CH2NC/Rh(111)
functional: optB88-vdW//rev-vdW-DF2
remark: the same calculation in rev-vdW-DF2 missed its lab check
formation energy (against CH4(g), NH3(g) and H2(g)): 2.79 eV

an interstitial O2 molecule in amorphous InGaZnO4 (cooled at 3 K/ps), at a site beside a void where it rests at charge 0 as a triplet O2 molecule, with O bonded to no metal, and O bonded to no metal, Fermi level at the conduction band minimum, against O2 gas
functional: HISS
remark: a learned potential made the glass; not checked against measurements, and a related check on crystals missed; without dispersion; one site in one model
formation energy (charge 0): 0.51 eV
formation energy (charge -1): -0.26 eV
formation energy (charge -2): -0.85 eV

CH3C(CH)CHC(CH)CH3/Ru(10-15)
functional: rev-vdW-DF2
remark: this method missed its lab check
formation energy (against CH4(g) and H2(g)): 4.44 eV

MoI2/Mo(321)
functional: r2SCAN+rVV10//rev-vdW-DF2
remark: the same calculation in rev-vdW-DF2 missed its lab check; some starts fell apart, so it may be short-lived
formation energy (against Mo(s), HI(g) and H2(g)): -5.41 eV

interstitial H in amorphous In-Ga-Zn-O with an In:Ga:Zn atomic ratio of 1:1:2, mean over sites, Fermi level at the conduction band minimum, against ½H2
functional: r2SCAN
remark: a learned potential made the glass; not checked against measurements; some of its traps are shallow in r2SCAN, and may ionise in a larger cell
formation energy (charge -1): 0.76 eV

CHCHCHCHCCHO adsorbed on Ir(211)
functional: r2SCAN+rVV10//rev-vdW-DF2
remark: the same calculation in rev-vdW-DF2 missed its lab check
formation energy (against CH4(g), H2O(g) and H2(g)): 5.23 eV